We ran PBEsol on Ir4Cu (space group I4/m) and found that its bulk modulus K is 338 GPa.
We ran PBEsol on ordered Cs0.5Na0.5MgAs (space group P4mm) and found that its bulk modulus K is 22 GPa.